Computed values

| Crystal | System | Method | Remark | Result |
|---|---|---|---|---|
| Zn_Si near the a-SiO2/a-InGaZnO4 interface | 1.1 Å into the amorphous SiO2 from interface 1, at a site bonded to 4 O | r²SCAN | one site in one model; includes a wider rearrangement of the stack; involves a charge at which the stack's own anions bond to each other; not converged with the cell's size; the same calculation in HSE06 missed its lab check | Hubbard U of the defect level, U_eff, with q = 0 as the middle charge state 0.08 eV; Hubbard U of the defect level, U_eff, with q = -1 as the middle charge state 0.49 eV |
| antipolar orthorhombic Pbca ZrO2 with an aluminum cation fraction of 12.5% and a compensating oxygen-vacancy concentration of 3.12% of O sites | clamped to the polar phase's (001) plane at +2% biaxial strain, in its own lowest orientation, one quasi-random Zr28Al4O62 cell | r2SCAN+rVV10 | not checked against measurements | pseudocubic lattice parameter, shortest axis 4.929 Å; intermediate-length cell edge in the pseudocubic setting 5.127 Å; largest pseudocubic lattice parameter 5.348 Å |